DFT results

Calculations on a defect pair of O replacing N and Mg replacing Al in wurtzite aluminium nitride [P63mc] (charge +1, spin 1/2, about Cs symmetry, nucleus: Al with 4 N at 1.87 to 1.91 Å, 1.91 Å from the atom with the most spin, mean of 2 alike) with DD-PBE0 on HSE06 geometries (remark: the isotropic part lacks core polarization) yield a ²⁷Al Fermi contact coupling A_iso of -25.5 MHz and a ²⁷Al dipolar hyperfine coupling b (A∥ = a_iso + 2b) of 0.94 MHz.

With DD-PBE0 on HSE06 geometries, we obtain for Y on Al's site next to Zn on Al's site in alpha-Al2O3 [R-3c] (charge 0, spin 1/2, about C1 symmetry, nucleus: Al with 6 O at 1.84 to 1.98 Å, 1.87 Å from the atom with the most spin) (remark: the isotropic part lacks core polarization) a ²⁷Al Fermi contact coupling A_iso of -20.3 MHz and a ²⁷Al dipolar hyperfine coupling b (A∥ = a_iso + 2b) of 1.01 MHz.